DFT results

According to DFT (r2SCAN), the (001) TaNb2O6 surface (P4_2/mnm) (17.5 Å thick film) has an average nearest-neighbour interatomic distance of 1.998 Å, a vertical distance between the film's topmost and bottommost nuclei of 16.07 Å and a smallest interatomic separation of 1.944 Å.
According to hybrid DFT (HSE06), the (11-20) In4P3Sb surface (R3m) (10.7 Å thick film) has a calculated band-gap energy of 1.3 eV.
At the PET-OMat-S (machine-learned potential) level, a neutral P vacancy (site 1 of 2) in Al3N2P (Cm) (36-atom cell, from the pure elements) shows an E_f of 1.3 eV.
At the HSEsol level, a (101) slab of Co2PtNi2Al5 (roughly 8 angstroms thick, using the ordered phase's crystallographic axes, outermost aluminum atoms replaced by silicon) shows a calculated band-gap energy of 0.0 eV.
At the PET-OMat-S (machine-learned potential) level, Pb2Cd2Sn4Te3S5 (Cm) shows a volume per atom of 29 Å3/atom.
At the hybrid DFT (HSE06) level, a neutral vacant Te site (next to 3 Ag and 3 Sb) in silver antimony ditelluride (P-3m1) (supercell size: 36 atoms, reference: pure elements) (remark: doubtful: it includes the strain energy of another functional's geometry) shows an E_f of -0.6 eV.
According to hybrid DFT (HSE06), the (110) MnFe2Ge surface (F-43m) (7.9 Å thick film) has a calculated band-gap energy of 0.0 eV.
At the DFT (PBEsol) level, the (100) KNa2VO4 surface (I-42m) (14.3 Å thick film) shows a calculated lowest direct band-gap energy E_dir of 3.437 eV.
At the PET-OMat-S (machine-learned potential) level, Y6Rh5Pd (Cmmm) shows a Hill shear modulus of 37.60 GPa, a Hill Young's modulus EH of 100.5 GPa, a ν (Hill average) of 0.337, a longitudinal acoustic velocity (polycrystalline average) of 4.422 km/s, a shear sound speed (polycrystalline) of 2.194 km/s and a ΘD (elastic) of 268.1 K.
At the DFT (PBEsol) level, a neutral vacant Ni site in VMnIrNi (Pmmm) (supercell of 32 atoms) (remark: doubtful) shows an electronic DOS in a window of about ±0.4 eV centered on the Fermi energy of 0.877 states/eV per atom, a spin polarization near the Fermi level of -6.01 %, a total spin moment per cell of 12.21 μ_B and a maximum atom-resolved spin moment of 2.155 μ_B.
According to DFT (LDA), the (111) Sc2Ni6B surface (Fm-3m) (8.6 Å thick film) (remark: doubtful: it includes the strain energy of another functional's geometry) has a surface energy of 2.1 J/m².
According to DFT (PBEsol), Sc substituting for Sn in CaSnO3 (R-3) (25% Sc) has a total spin moment per cell of 1 μ_B and a maximum atom-resolved spin moment of 0.158 μ_B.
According to DFT (LDA), the (110) surface of HfPdCu (P4/mmm) (9.5 Å film) has an E_vac − EF of 4.6 eV.
According to N12, RhIn2 (P-62m) (remark: doubtful: it includes the strain energy of another functional's geometry) has a formation enthalpy of -0.3 eV/atom.
At the HISS level, the (001) surface of CsTeSe3 (P21/c) (19.6 Å film) shows a calculated band-gap energy of 1.6 eV.
At the PET-OMat-S (machine-learned potential) level, CoPd2Se4 (C2/m) shows a formation enthalpy of -0.3 eV/atom.
According to hybrid DFT (HSE06), Cd substituting for Ga (site 2 of 2) in In3Ga2AsSb4 (C2) (1 in 6) has a ΔE_sub of 0.8 eV.
At the hybrid DFT (HSE06) level, the (010) surface of Ca2RuSi2 (C2/m) (4.3 Å film) shows an E_vac − EF of 2.3 eV.
According to hybrid DFT (HSE06), the (110) YAuCuIn surface (F-43m) (4.8 Å thick film) (remark: doubtful: it includes the strain energy of another functional's geometry) has a surface energy of 1.1 J/m².
At the SevenNet-0 (machine-learned potential) level, Y3Pt2Ni (P4/mmm) shows an elastic stiffness c44 of 22.11 GPa and a ν (Hill average) of 0.388.
At the DFT (LDA) level, Ni3Si4 (C2/m) shows an electronic DOS in a window of about ±0.4 eV centered on the Fermi energy of 0.325 states/eV per atom.
According to SOGGA, the (010) Sc6NiZn5 surface (Cmmm) (20.8 Å thick film) (remark: doubtful: it includes the strain energy of another functional's geometry) has a surface energy of 1.6 J/m².
At the DFT (PBEsol) level, the (10-10) In4PAs3 surface (R-3m) (5.7 Å thick film) shows an average nearest-neighbour interatomic distance of 2.651 Å, a vertical distance between the film's topmost and bottommost nuclei of 6.241 Å and a smallest interatomic separation of 2.296 Å.
According to DFT (r2SCAN), a neutral vacant Zr site (site 2 of 2) in Hf2Zr2MoC5 (R3m) (supercell of 30 atoms) has an electronic DOS in a window of about ±0.4 eV centered on the Fermi energy of 0.386 states/eV per atom.
At the BEEF-vdW level, P substituting for N (next to 2 Hf and 4 Y) in Y4HfN5 (I4/m) (1 in 15) shows an electronic DOS in a window of about ±0.4 eV centered on the Fermi energy of 0.150 states/eV per atom.
According to DFT (PBEsol), the (10-11) hexagonal vanadium diboride surface (11.7 Å thick film) has an E_vac − EF of 4.8 eV. Experimentally, VB2 (P6/mmm) has a work function of 3.95 eV (thermionic emission).
According to AM05, Cu replacing Ni (site 2 of 7) in CoNi7Ge4 (Pm) (1/14 substitution) has an electronic DOS in a window of about ±0.4 eV centered on the Fermi energy of 0.496 states/eV per atom.
At the r²SCAN+D3(BJ)-ATM level, Lu4Zr3O12 (P1) shows a formation enthalpy of -3.9 eV/atom.
According to rev-vdW-DF2, Cd replacing Na (site 1 of 2) in Na2MgSnSe4 (I-4) (1/8 substitution) has a calculated widest band gap in the vicinity of the Fermi level of 1.453 eV and a calculated energy gap between occupied and unoccupied states of 0.000 eV.
According to DFT (r2SCAN), Zr2PdS6 (P-1) has a hole conductivity effective mass (directional harmonic mean) of 0.676 m_0.
At the SOGGA11 level, W replacing Pt in platinum(IV) selenide (R-3m) (1/8 substitution) (remark: doubtful: a missing or small moment may come from starting with too little spin, or none) shows a calculated energy gap between occupied and unoccupied states of 0.000 eV.
According to HISS, Ti4NiZn (P4/mmm) has a calculated band-gap energy of 0.0 eV.